Simulation summary

Formula, Space group, Theory, Result
TaMnAl, R-3m, DFT (r2SCAN), average QTAIM charge of Ta 0.43 e; average QTAIM charge of Mn -0.61 e; average QTAIM charge of Al 0.18 e
Ti4MoCo3, No. 123, DFT (r2SCAN), average QTAIM charge of Ti 1.26 e; average QTAIM charge of Mo -1.16 e; average QTAIM charge of Co -1.29 e
Ca3YSb2, No. 71, r2SCAN+rVV10, average QTAIM charge of Ca 1.30 e; average QTAIM charge of Y 0.42 e; average QTAIM charge of Sb -2.16 e
HgTl4OSe, No. 11, r2SCAN+rVV10, average QTAIM charge of Hg -0.10 e; average QTAIM charge of Tl 0.54 e; average QTAIM charge of O -1.15 e; average QTAIM charge of Se -0.89 e
Lu4Hf3O12, P-1, DFT (r2SCAN), average QTAIM charge of Lu 2.21 e; average QTAIM charge of Hf 2.71 e; average QTAIM charge of O -1.41 e
Mo2Pt, No. 141, DFT (r2SCAN), average QTAIM charge of Mo 0.57 e; average QTAIM charge of Pt -1.13 e
Ti2Mn2RhIrGa2, No. 115, DFT (r2SCAN), average QTAIM charge of Ti 1.35 e; average QTAIM charge of Mn 0.33 e; average QTAIM charge of Rh -1.43 e; average QTAIM charge of Ir -1.86 e; average QTAIM charge of Ga -0.04 e
Ba2RuH6, No. 225, DFT (r2SCAN), average QTAIM charge of Ba 1.46 e; average QTAIM charge of Ru 0.13 e; average QTAIM charge of H -0.51 e
In2CrF6, No. 2, r2SCAN+U, average QTAIM charge of In 1.54 e; average QTAIM charge of Cr 1.62 e; average QTAIM charge of F -0.78 e
Ba3Cu4Al4, No. 217, DFT (r2SCAN), average QTAIM charge of Ba 1.12 e; average QTAIM charge of Cu -1.47 e; average QTAIM charge of Al 0.62 e
Ti8MnSn2, No. 71, DFT (r2SCAN), average QTAIM charge of Ti 0.73 e; average QTAIM charge of Mn -2.12 e; average QTAIM charge of Sn -1.87 e
Hf2Ni3Al, No. 194, DFT (r2SCAN), average QTAIM charge of Hf 1.37 e; average QTAIM charge of Ni -1.32 e; average QTAIM charge of Al 1.24 e
Sr2Fe(BO3)2, No. 12, r2SCAN+U, average QTAIM charge of Sr 1.64 e; average QTAIM charge of Fe 1.50 e; average QTAIM charge of B 2.39 e; average QTAIM charge of O -1.59 e
C20H10N4O2, P-1, r2SCAN+rVV10, average QTAIM charge of C 0.28 e; average QTAIM charge of H 0.20 e; average QTAIM charge of O -1.24 e; average QTAIM charge of N -1.29 e
Hf4CoCuAs2, No. 6, DFT (r2SCAN), average QTAIM charge of Hf 1.49 e; average QTAIM charge of Co -1.50 e; average QTAIM charge of Cu -1.29 e; average QTAIM charge of As -1.58 e
Ca2Pd3GaSi4, No. 115, DFT (r2SCAN), average QTAIM charge of Ca 1.41 e; average QTAIM charge of Pd -1.13 e; average QTAIM charge of Ga 0.13 e; average QTAIM charge of Si 0.11 e
Ca2Ni7ZnAs3, No. 119, DFT (r2SCAN), average QTAIM charge of Ca 1.39 e; average QTAIM charge of Ni -0.12 e; average QTAIM charge of Zn 0.25 e; average QTAIM charge of As -0.73 e
Y5Se4S, I4/mmm, DFT (r2SCAN), average QTAIM charge of Y 1.68 e; average QTAIM charge of Se -1.65 e; average QTAIM charge of S -1.80 e
Cs3BeCl5, No. 140, r2SCAN+rVV10, average QTAIM charge of Cs 0.87 e; average QTAIM charge of Be 1.72 e; average QTAIM charge of Cl -0.86 e
Ho5Pd2In4, No. 55, DFT (r2SCAN), average QTAIM charge of Ho 1.42 e; average QTAIM charge of Pd -1.55 e; average QTAIM charge of In -1.01 e
Na3WO4Cl, No. 129, DFT (r2SCAN), average QTAIM charge of Na 0.89 e; average QTAIM charge of W 2.92 e; average QTAIM charge of O -1.18 e; average QTAIM charge of Cl -0.86 e
C11H12F2O4, No. 5, r2SCAN+rVV10, average QTAIM charge of C 0.33 e; average QTAIM charge of H 0.21 e; average QTAIM charge of O -1.17 e; average QTAIM charge of F -0.69 e
SrSn2As2, No. 166, r2SCAN+rVV10, average QTAIM charge of Sr 1.41 e; average QTAIM charge of Sn 0.53 e; average QTAIM charge of As -1.23 e
Sr4GeTe5, No. 79, r2SCAN+rVV10, average QTAIM charge of Sr 1.47 e; average QTAIM charge of Ge 0.55 e; average QTAIM charge of Te -1.29 e